aqueous-phase oxidation of GeH₂(SiH₃)-SiH₃ (a cluster representing SiGe) at the Ge-Si bond by the ClO⁻ ion, microsolvated by 3 additional waters, 1 mol/L etchant, concerted oxidation by ωB97M-V/SMD//B3LYP-D4 (remark: this method missed its lab check) -> Gibbs energy of the reactant complex relative to the separated reactants (25 °C) 31.5 kJ/mol, Gibbs energy of the transition state relative to the separated reactants (Ge-O forms, Si-O forms, Ge-Si breaks and O-Cl breaks, 25 °C) 57.2 kJ/mol, Gibbs energy of the product complex relative to the separated reactants (25 °C) -377.2 kJ/mol
gas-phase reaction MoO2Br2 + Si(OH)(NH2)3 → MoO(OSi(NH2)3)(OH)Br2, second reactant: a molecular model of a silanol on nitride; surface modeled: silicon nitride by ωB97M-V//ωB97X-D3(BJ) (remark: not checked against measurements; the new group bends back onto the metal, which a surface may not allow) -> reaction enthalpy at 298 K -52.6 kJ/mol, Gibbs energy of reaction at 100 °C and 1 bar 21.6 kJ/mol, Gibbs energy of reaction at 200 °C and 1 bar 42.1 kJ/mol, Gibbs energy of reaction at 300 °C and 1 bar 62.6 kJ/mol, Gibbs energy of reaction at 400 °C and 1 bar 82.9 kJ/mol
CH3OH adsorbed on Al/Co-terminated CoAl(110) by detailed balance with unit sticking on r2SCAN+rVV10//rev-vdW-DF2 (remark: the same calculation in rev-vdW-DF2 missed its lab check on binding energies; the slab's lower magnetic state isn't used) -> log10 of the desorption rate constant in s⁻¹ (200 °C) 9.5, log10 of the desorption rate constant in s⁻¹ (300 °C) 10.5, log10 of the desorption rate constant in s⁻¹ (400 °C) 11.2
electron-induced loss of a singly charged fluorine cation from gas-phase AsOF₂ leaving neutral AsOF and 2 free electrons by PBE0-D3(BJ)//ωB97X-D3(BJ) (remark: not checked against measurements) -> thermochemical threshold energy at 0 K 19.96 eV
free-standing monolayer 1H-MoS₂ with a 21.8°, S-S-bonded 5-7 tilt boundary and one adsorbed Zn atom by rev-vdW-DF2 on r2SCAN+rVV10 geometries (remark: the same calculation in r2SCAN+rVV10 missed its lab check) -> binding energy (at its deepest site, against the free atom, positive if bound) 0.46 eV, energy relative to an adatom on the pristine sheet (at its deepest site) -0.30 eV
gas-phase EI fragmentation PtO₃ + e⁻ → [PtO₂]⁺ + O + 2e⁻ by B2GP-PLYP-D3(BJ)//ωB97X-D3(BJ) (remark: not checked against measurements) -> thermochemical threshold energy at 0 K 15.10 eV
α-AlF3(01-12) at its fivefold site, ligand transfer F* + SiHCl(CH3)2 → Cl* + SiHF(CH3)2, which hands Cl to a top Al atom (originally bonded to 5 F), 1.92 nm² cell by rev-vdW-DF2//r2SCAN+rVV10 (remark: not checked against measurements) -> adsorption energy before reaction (negative if bound) -0.93 eV, reaction energy (from the separated reactants to the adsorbed products, before desorption) -0.71 eV
In-Ga-Zn oxide (amorphous, 2:1:1 metal atomic ratio), O atom (bonded to 1 In, 1 Ga and 1 Zn at 1.85 to 2.23 Å), melt-quench model no. 5, without defects by r2SCAN meta-GGA (remark: such values missed their lab check; a learned potential made the glass) -> quadrupole coupling C_Q of ¹⁷O 3.50 MHz, field-gradient asymmetry η 0.45
corundum (Al₂O₃), P_Al, charge state -2, off-center P, free-carrier scattering neglected, defect concentration 1×10²⁰ cm⁻³, directionally averaged by r2SCAN + T-matrix and Boltzmann transport (remark: this method missed its lab check on dopants that give free carriers; the defect's scattering is probably a little low) -> lattice thermal conductivity at 300 K (with only the defect's force-constant change) 27.1 W/(m K)
θ-CuAl2 (I4/mcm), vanadium (V, which isn't a vacancy) on Al's site by DFT (PBEsol) (remark: not checked against measurements) -> change in formation energy at a hydrostatic volume change of +1.5% 40 meV, change in formation energy at -1% strain under uniaxial stress along [100] -9 meV, change in formation energy at +1% strain under uniaxial stress along [100] 2 meV
Cu (Fm-3m, #225), substitutional Mg-S pair (both on Cu sites), supercell of 108 sites, pair distance 4.40 Å, ideal sites 4.37 Å apart, 2 shared host neighbours by r2SCAN meta-GGA -> change in the relaxation volume on pairing 0.3 Å³, largest displacement of a host atom 0.06 Å, Bader charge of Mg 1.53 e, shortest Mg-Cu distance 2.57 Å, displacement of Mg off the lattice site 0.02 Å, Bader charge of S -0.75 e
the reaction CHNH2* → CHNH* + H* on Mo/N-terminated β-Mo2N(001) by RPBE//rev-vdW-DF2 -> activation barrier from the adsorbed reactant 0.84 eV
Mo (Im-3m, #229), He in an interstitial site at the coherent twin boundary with (112) twin plane by PBEsol on r2SCAN geometries (remark: not checked against measurements; may not be converged with the cell's size) -> segregation energy (on the lowest site in the fault, negative if bound) -0.793 eV
reaction Ru(EtCp)2* → Ru(EtCp)* + (EtCp)* on Ru(0001) by optB88-vdW//rev-vdW-DF2 (remark: this method puts whole depositions too far uphill) -> reaction energy (each species adsorbed separately) -2.22 eV
neutral Ru atom interacting with a neutral Rh atom in vacuum, lowest-energy spin-unrestricted solution found by scalar-relativistic CCSD(T) (remark: less sure, as one determinant describes the pair poorly; unlike r2SCAN's) -> net number of unpaired spins (1.8 Å apart) 1
slab model of the monoclinic Hf₀.₅Zr₀.₅O₂ (110) surface (P21/c, free-standing, 8 cation layers), Hf and Zr on alternating planes, each surface covered with 2 H₂O per 38 Å² cell by one-shot HSE06 on r2SCAN+rVV10 orbitals and geometries (remark: not checked against measurements; sensitive to the arrangement of H; the k-mesh can miss a band edge) -> ionisation energy (mean of both faces) 6.55 eV, electron affinity (mean of both faces) 0.94 eV, calculated band gap (counting any surface states) 5.61 eV
the Σ27 (552)[1-10] symmetric tilt grain boundary in CsCl-type RuAl by RPBE (remark: not checked against measurements) -> work of separation 3.12 J/m²
BAs (F-43m, #216), germanium on a boron site at a coherent twin boundary (CTB) on (111), polar rotation twin boundary, defect charge +1, with respect to the same defect in the bulk on the lower-energy side by r2SCAN (VASP) (remark: not checked against measurements; uncertain by about 0.005 eV from the potential step across the fault) -> site energy (1.1 Å from the fault's middle towards the anion face, in hexagonal stacking) -0.088 eV, site energy (1.7 Å from the fault's middle towards the cation face, in cubic stacking) -0.006 eV, site energy (3.8 Å from the fault's middle towards the anion face, in cubic stacking) 0.001 eV, site energy (4.5 Å from the fault's middle towards the cation face, in cubic stacking) 0.025 eV, site energy (6.6 Å from the fault's middle towards the anion face, in cubic stacking) 0.000 eV
Cl substituting for Al at the Σ5 (210)[001] symmetric tilt grain boundary in CsCl-type NiAl, substituting for Al 0.5 Å from the boundary plane, one solute atom per 0.73 nm² by r2SCAN meta-GGA (remark: not checked against measurements) -> segregation energy from a substitutional site in bulk NiAl (negative if bound) -1.26 eV
a C vacancy near the interface of SiO2 on 4H-SiC(11-20), 5.3 Å into the 4H-SiC from interface 2, at a site bonded to 4 Si by TASK (remark: one site in one model; the same calculation in HSE06 missed its lab check) -> effective correlation energy U (charge +1) 0.03 eV, effective correlation energy U (charge 0) 1.29 eV, effective correlation energy U (charge -1) -0.26 eV
180° domain wall on the (11-20) plane in wurtzite BeO, (11-20) armchair IDB, ε_xx = ε_yy = +4% with z ∥ c by r2SCAN meta-GGA (remark: not checked against measurements) -> wall energy 206 mJ/m², barrier for the whole wall to move one step 249.4 mJ/m², change in polarization across the wall 227.6 μC/cm²
sinoite (Si₂N₂O), (Al_Si + Hᵢ) complex, charge -1, spin 1/2, about C1 symmetry, nucleus: N with 2 Si at 1.68 Å and 1 Al at 1.84 Å, 2.46 Å from the atom with the most spin by HSE06 hybrid DFT (remark: this charge is never the stable one; the sign means little, as η is near 1) -> quadrupole coupling eQVzz/h of ¹⁴N -1.47 MHz, field-gradient asymmetry η 0.94
bare TiN(100), reaction [C4H7O]* + Ru(chd)(CO)3 → [C4H7O]Ru(chd)(CO)2* + CO (Ru(chd)(CO)3 = tricarbonyl(1,3-cyclohexadiene)ruthenium) at a full inhibitor layer of butanal (bound by butanal → C4H7O* + ½ H2; 5.6 per nm²), less one molecule per cell,, 1.78 nm² cell by optB88-vdW//r2SCAN+rVV10 (remark: not checked against measurements; its electronic state is in doubt) -> activation barrier (from the adsorbed state) 2.56 eV
amorphous InGaZnO4 of low density (4.75 g/cm³), O atom (bonded to 1 In and 3 Zn; 3.95 Å from the defect) at interstitial H (charge -1; as a hydroxyl; nearest metals Zn at 2.4 Å, In at 2.6 Å, In at 2.6 Å, In at 2.9 Å and Zn at 3.2 Å) by LAK on r2SCAN geometries (remark: such values missed their lab check; a learned potential made the glass; it may ionize in a larger cell; metals trap two of the electrons, and in HSE06 such forms are almost never as stable as charge +1) -> quadrupole coupling C_Q of ¹⁷O 3.61 MHz
gaseous TiCp(NH2)3, name: triamido(cyclopentadienyl)titanium by r2SCAN-D4//ωB97X-D3(BJ) (remark: not checked against measurements) -> vertical ionization energy 7.90 eV, adiabatic ionization energy (the cation is rearranged) 7.76 eV, adiabatic electron affinity 0.07 eV, anion vertical detachment energy 0.53 eV
the gas-phase reaction HfF4(C2H4) → HfF4 + C2H4 by a collision-limit estimate on r2SCAN-D4//PBE0-D3(BJ) (remark: not checked against measurements) -> log10 of an upper bound on the high-pressure rate constant in s⁻¹ (200 °C) 12.7
OH-terminated amorphous HfO₂ (6.7 OH nm⁻²), reaction [C5H7O2]* + Hf(OtBu)4 → OtBu* + [C5H7O2]Hf(OtBu)3* (Hf(OtBu)4 = tetrakis(tert-butoxo)hafnium) at a full inhibitor layer of acetylacetone (enol) (bound by Hacac + OH* → C5H7O2* + H2O; 3.3 per nm²), less one molecule per cell,, A = 1.19 nm² per cell by HSE06-D3(BJ)//r2SCAN+rVV10 (remark: not checked against measurements; an unconfirmed saddle; one patch of a glass that a learned potential made) -> transition-state energy (relative to the separated reactants) 0.96 eV
TS2 of the aqueous Si(OH)₃-OSi(OH)₃ + F⁻ reaction (Si–O cleavage, cluster model of SiO₂), 4 further explicit waters, etchant at 1 mol/L, associative path; at this point: Si-O breaks by B3LYP-D4/C-PCM -> Si-O distance (bond to the leaving group) 2.362 Å, magnitude of the imaginary frequency 122 cm-1
substitutional Si on Co sites at the CoSi(001)/TiN(111) interface (B20 CoSi, N-terminated TiN), one antisite atom per 1.15 nm², 6:15 coincidence of surface cells, 0° rotation, TiN strained by 1.5% and -2.4% by r2SCAN meta-GGA (remark: not checked against measurements; an idealized interface, with no sites tried inside the TiN; may not be fully relaxed; the host has moments that may be an artifact; the interface was relaxed in a higher electronic state) -> segregation energy from a substitutional site in bulk CoSi (negative if bound) (most stable site) -3.05 eV
W_Ta in a-TaC, site average by RPBE on r2SCAN geometries (remark: not checked against measurements; a learned potential made the glass; sites were chosen for an easy hop of the host's atom) -> binding energy to a neighbouring Ta vacancy (positive if they attract) -0.10 eV, barrier to hop into a neighbouring Ta vacancy 1.55 eV, activation energy of the vacancy hop relative to Ta's own (barrier difference less binding) 0.26 eV
Al₇BN₈ (Cm, #8), In_B, chemically ordered alloy by G0W0@r2SCAN + r2SCAN relaxation energies (remark: a charge may not be stable; the carriers may be the host's own; the host's gap may be too narrow; not converged with the cell's size; not checked against measurements) -> transition level above valence band (0/-2) 5.18 eV
w-GaN:Y with Y at 16.7% of cation sites, unstressed, disorder represented by a single Ga₄₀Y₈N₄₈ quasirandom cell by r2SCAN+rVV10 (remark: not checked against measurements) -> electromechanical coupling kt² 5.5 %